With optB88-vdW, we obtain for Lu₂S₂Se in Immm (remark: doubtful) a hole eff. mass (directional harmonic avg.) of 0.372 m_0. With PBEsol, we obtain for Sc₂NiZn in Fm-3m a lowest zone-centre optic mode frequency (negative when imaginary) of 75.74 cm⁻¹, an electron-phonon coupling constant λ of 0.435 and an average distance an electron travels between collisions at room temperature of 4.123 nm. Calculations on Ti2MoCu in Fm-3m with r2SCAN yield a ρ_calc of 7.095 g/cc, a mean NN distance of 2.687 Å, a length of lattice vector a of 6.205 Å and a mean distance d_avg of the 8 nearest atoms from the Cu site of 2.687 Å. Calculations on BaNi₂Sn₂O₇ in I4/mmm with SevenNet-0 (machine-learned potential) (remark: not the ground state; without LO-TO splitting) yield a maximum zone-center phonon frequency (no LO-TO splitting) of 615 cm⁻¹. With PBEsol, we obtain for GaAl4N2P3 in I-4m2 an elastic stiffness c44 of 76.34 GPa, a Voigt-Reuss-Hill Poisson ratio ν_VRH of 0.281, an empirically predicted hardness HV of 8.854 GPa, a longitudinal sound speed in the polycrystalline material of 7.804 km s⁻¹, a polycrystalline shear wave velocity of 4.307 km s⁻¹ and a ΘD (elastic) of 570.8 K. With GW (G0W0@r2SCAN), we obtain for Ga₇NAs₆ in R3 (on the lattice of Al7NAs6) a calculated VBM–CBM gap of 1.30 eV. With r2SCAN, we obtain for LaYAl₂ in Amm2 (on the lattice of LaYGa2) (remark: doubtful: two programs disagree under PBEsol) a mean distance d_avg of the 2 nearest atoms from the Al site of 2.600 Å. Calculations on HfNbCN in I4₁md with PBEsol yield a bulk modulus of 288 GPa.